First-principles data

At the r2SCAN with semicore states level, a Zn atom (bonded to 4 O at 1.90 to 2.06 Å) (the higher in coupling of 2 such) in a-GaZnO (Ga:Zn = 1:5) (pristine structure from quench run 1) (remark: such values missed their lab check; a learned potential made the glass) shows a quadrupole coupling C_Q of ⁶⁷Zn of 29.1 MHz.

At the HSE06 on r2SCAN geometries level, a Zn atom (neighbours O at 1.91, 2.01 and 2.05 Å; H at 1.64 Å; nearest metal Ga at 3.00 Å; 1.64 Å from the defect) at an O vacancy holding one H (charge -1; as H on metal; the missing O was bonded to 1 In, 1 Ga and 1 Zn; nearest metals Zn at 1.5 Å, Ga at 1.6 Å, In at 2.4 Å, Ga at 3.1 Å and Zn at 3.3 Å) in non-crystalline In–Ga–Zn oxide with [In]:[Ga]:[Zn] = 1:3:2 (remark: such values missed their lab check; a learned potential made the glass; the structure isn't a minimum in HSE06; metals trap two of the electrons, and in HSE06 such forms are almost never as stable as charge +1) shows a quadrupole coupling C_Q of ⁶⁷Zn of -24.0 MHz and a field-gradient asymmetry η of 0.66.

According to HSE06 on r2SCAN geometries, a Zn atom (bonded to 4 O; 3.99 Å from the defect) at an O vacancy holding two H (charge 0; as two H on metals; the missing O was bonded to 3 In and 1 Zn; nearest metals In at 2.1 Å, Zn at 2.1 Å, In at 2.2 Å, In at 2.6 Å and Zn at 2.9 Å) in amorphous In-Zn oxide (In:Zn = 1:3) (remark: such values missed their lab check; a learned potential made the glass) has a quadrupole coupling C_Q of ⁶⁷Zn of -11.8 MHz.

At the r2SCAN with semicore states level, a Zn atom (bonded to 4 O at 1.94 to 2.15 Å) in a-InGaZnO4 cooled at a rate of 3 × 10¹² K/s (pristine structure from quench run 8) (remark: such values missed their lab check; a learned potential made the glass) shows a quadrupole coupling C_Q of ⁶⁷Zn of 35.5 MHz.

According to HSE06 on r2SCAN geometries, a Zn atom (bonded to 5 O; 3.78 Å from the defect) at interstitial H (charge -1; as H on metal; nearest metals Zn at 1.7 Å, Zn at 1.8 Å, Zn at 2.2 Å, Zn at 2.7 Å and Zn at 2.9 Å) in non-crystalline In–Ga–Zn oxide with [In]:[Ga]:[Zn] = 1:1:4 (remark: such values missed their lab check; a learned potential made the glass; usually not the lowest form at this charge) has a quadrupole coupling C_Q of ⁶⁷Zn of 27.2 MHz.

According to LAK on r2SCAN geometries, a Zn atom (bonded to 3 O; to 5 O without the defect; 3.47 Å from the defect) at interstitial H (charge -1; as a hydroxyl; nearest metals Zn at 2.4 Å, Zn at 2.5 Å, In at 2.6 Å, In at 2.6 Å and In at 3.1 Å) in non-crystalline In–Ga–Zn oxide with [In]:[Ga]:[Zn] = 5:1:6 (remark: such values missed their lab check; a learned potential made the glass; it may ionize in a larger cell; metals trap two of the electrons, and in HSE06 such forms are almost never as stable as charge +1; includes a lasting rearrangement of the glass) has a quadrupole coupling C_Q of ⁶⁷Zn of 51.6 MHz.

At the r²SCAN level, a Zn atom (bonded to 4 O at 1.99 to 2.04 Å) in amorphous In-Ga-Zn oxide (In:Ga:Zn = 1:1:2) (defect-free, quenched sample 3) (remark: such values missed their lab check; a learned potential made the glass) shows a quadrupole coupling C_Q of ⁶⁷Zn of 24.4 MHz and a field-gradient asymmetry η of 0.13.

At the LAK on r2SCAN geometries level, a Zn atom (bonded to 4 O; 3.16 Å from the defect) at interstitial H (charge +1; as a hydroxyl; nearest metals Zn at 2.4 Å, In at 2.5 Å, Ga at 2.6 Å, Ga at 2.9 Å and In at 2.9 Å) in non-crystalline In–Ga–Zn oxide with [In]:[Ga]:[Zn] = 3:1:2 (remark: such values missed their lab check; a learned potential made the glass; includes a lasting rearrangement of the glass) shows a quadrupole coupling C_Q of ⁶⁷Zn of -20.4 MHz.